First-principles data

In the lab, CdO (Fm-3m) shows a mean surface energy of 0.5 J/m² (rough surface enthalpy from heat of dissolution of powder, heat of solution calorimetry). MACE-MPA-0 (machine-learned potential) predicts that the (001) face of monteponite (cadmium(II) oxide) (16.5 Å thick film) has a surface energy of 0.51 J/m². r2SCAN meta-GGA gives RbLiSe [P4/nmm] a lattice constant a of 4.607 Å and a lattice constant c of 7.495 Å. WC predicts that a (110)-oriented CoNi<sub>3</sub>B<sub>2</sub> surface [Fmm2] (7.2 Å thick film) has a work function of 4.67 eV. DFT (PBE) gives a (11-20)-oriented MgZn<sub>2</sub>Te<sub>3</sub> surface [P3m1] (6.5 Å thick film) (remark: doubtful: it includes the strain energy of another functional's geometry) a surface energy of 0.32 J/m². DFT (PBEsol) predicts that a (11-20)-oriented Zn<sub>2</sub>SSe surface [R3m] (7.8 Å thick film) has an ionization potential of 5.87 eV. DFT (PBEsol) gives a Ga<sub>As</sub><sup>0</sup> center in Ga<sub>3</sub>AsBi<sub>2</sub> [Cm] (30-site supercell) a density of states within about 0.4 eV of the Fermi level of 0.199 states/eV per atom. PBE+D3(BJ) predicts that a freestanding sheet of Hf<sub>2</sub>TiSnS<sub>8</sub> [Cm] (2 ML) has a calculated band gap of 0.54 eV. HSE06+D3(BJ) predicts that the (11-20) surface of InGa2AlSb4 [P3m1] (8.8 Å film) has an electron affinity of 3.70 eV. revPBE predicts that C15 CaIr<sub>2</sub> [Fd-3m] has a density of states within about 0.4 eV of the Fermi level of 0.885 states/eV per atom. DFT-LDA gives a V<sub>Al</sub><sup>0</sup> center (site 1 of 2) in In<sub>2</sub>Al<sub>3</sub>P<sub>5</sub> [Cm] (30-site supercell) (remark: doubtful: the moment doesn't fit the electron count, so bands are partly filled on this k-mesh) a calculated widest gap near the Fermi level of 1.185 eV and a calculated gap between filled and empty levels of 0.000 eV. vdW-DF predicts that In<sub>4</sub>AlPAs<sub>4</sub> [Imm2] (remark: doubtful: it includes the strain energy of another functional's geometry) has a formation energy of -0.29 eV per atom. SevenNet-l3i5 (machine-learned potential) predicts that a Li<sub>i</sub><sup>0</sup> center in Li<sub>2</sub>TaNbO<sub>6</sub> [R3] (40-atom host supercell, chemical potentials taken from the elemental phases) has a formation energy of -1.28 eV. r2SCAN+D3(BJ) predicts that a (10-10)-oriented SnGe surface [P6<sub>3</sub>mc] (d<sub>slab</sub> = 11.2 Å, hydrogen termination) has an ionization potential of 4.50 eV. DFT (PBEsol) gives a (11-20)-oriented HgZn<sub>2</sub>SeTe<sub>2</sub> surface [P3m1] (6.4 Å thick film) a surface energy of 0.24 J/m². PW91 gives a (111)-oriented lanthanum hexaboride surface [Pm-3m] (4.8 Å thick film) (remark: doubtful: it includes the strain energy of another functional's geometry) a surface energy of 1.61 J/m². PBE+D3(BJ) predicts that a Bi<sub>Sn</sub> center in TiSnSe<sub>4</sub> [P3m1] (substitution level 1/4) has a lattice constant a of 3.707 Å, a lattice constant c of 11.99 Å, a mean distance from the doped site to its 6 nearest neighbours of 2.806 Å and a change in volume per atom of 1.085 %. WC gives a neutral Zn vacancy (site 3 of 3) in 6H-ZnS [P63mc] (36-atom cell) (remark: doubtful) a net spin moment of the cell of 0.157 μB and a largest spin moment on one atom of 0.041 μB. DFT-LDA predicts that the (100) surface of WMoSi4 [C2/m] (15.6 Å film) (remark: doubtful: it includes the strain energy of another functional's geometry) has a surface energy of 2.75 J/m². DFT (PBEsol) predicts that the (010) surface of CoPtSi2 [Pmc21] (17.7 Å film) has a density of states within about 0.2 eV of the Fermi level of 0.294 states/eV per atom. r2SCAN+D4 gives trigonal BaSi2 [P-3m1] a density of states within about 0.4 eV of the Fermi level of 0.282 states/eV per atom. DFT-LDA gives a (11-20)-oriented Ga<sub>5</sub>PAs<sub>4</sub> surface [R3m] (8.1 Å thick film) an electron affinity of 4.07 eV. PET-OMat-S (machine-learned potential) gives the (001) surface of Ru2GaBi [P21] (10.1 Å film) a surface energy of 0.67 J/m². AM05 predicts that an O<sub>i</sub><sup>0</sup> center in WMoN<sub>2</sub> [P3m1] (32-site supercell) has a density of states within about 0.4 eV of the Fermi level of 0.341 states/eV per atom. SCAN predicts that a (110)-oriented KAg<sub>3</sub>Se<sub>2</sub> surface [C2/m] (12.7 Å thick film) has an ionization potential of 4.99 eV.